First-principles data

| crystal | symmetry | method | result |
|---|---|---|---|
| kappa-phase Hf9V4S | - | DFT (r2SCAN) | atomic volume 19.0 Å³ per atom |
| SrLa3Al8 | P3m1 | DFT (r2SCAN) | average net Bader charge per Sr atom 1.19 e; average net Bader charge per La atom 1.10 e; average net Bader charge per Al atom -0.56 e |
| YTaCo2 | P4/mmm | DFT (r2SCAN) | Y 4d partial density of states at the Fermi level per eV per Y atom 0.45; Ta 5d partial density of states at the Fermi level per eV per Ta atom 0.64; Co 3d partial density of states at the Fermi level per eV per Co atom 0.21 |
| copper chromium vanadium oxide CuCrV4O12 | #5 | r2SCAN+U | C11 130 GPa; C12 57.7 GPa; C13 53.0 GPa; C22 104 GPa; C23 50.2 GPa; C33 116 GPa |
| copper silicide Cu4Si | #74 | DFT (r2SCAN) | ratio of absorption cross-section to particle volume for a small sphere suspended in water at wavelengths of 400 to 700 nm 21 μm²/μm³; ratio of absorption cross-section to particle volume for a small sphere suspended in water at wavelengths of 700 to 1350 nm 4.6 μm²/μm³ |
| CdI2-type CoI2 | - | r2SCAN+U+rVV10 | average volume of cobalt atoms by Bader partitioning 12.9 Å3; average volume of iodine atoms by Bader partitioning 40.5 Å3 |
| SmTbEr2N4 | P2/m | DFT (r2SCAN) | splitting of the top two valence bands 0.00 eV |
| CuNbS2 | P63/mmc | DFT (r2SCAN) | bandgap pressure coefficient αP -23.4 meV/GPa; computed volume deformation potential of the band gap aV 2.32 eV; computed dE_g^dir/d ln V -0.10 eV; bulk modulus 99.3 GPa |
| intermetallic Nb2NiRh3 | #65 | DFT (r2SCAN) | C11 323 GPa; C12 192 GPa; C13 211 GPa; C22 343 GPa; C23 185 GPa; C33 378 GPa |
| Mg3PtBi | P21/m | DFT (r2SCAN) | N(EF) with SOC 0.26 per eV per atom |
| C14H16N4O3 | P-1 | r2SCAN+rVV10 shifted to the HSE06 gap | direct absorption edge (α = 1 μm⁻¹) 3.36 eV; computed absorption onset energy minus bandgap 0.02 eV; direct absorption edge (α = 10 μm⁻¹) 3.92 eV; direct-transition absorption coefficient α(589 nm) 0.00 per μm; maximum theoretical PV efficiency for a 0.5-micrometer-thick absorber (direct absorption only) 1.9 % |
| K2PdI2Br2 | #25 | r2SCAN+rVV10 | number of 4p electrons per bromine atom in filled states 5.5; occupied Br 4p band center relative to the valence band maximum -2.30 eV |